Computed values

monoclinic Cu2NiSiO4 (P2/m, monoclinic) by r²SCAN -> volume 10.0 Å³/atom